Computed values

crystal; space group; system; method; remark; highest saddle-point energy along the Zn diffusion path relative to bulk Zn [eV]
W; Pm-3n, #223; interstitial Zn (Zn_i) diffusion; r2SCAN; not checked against measurements; 7.14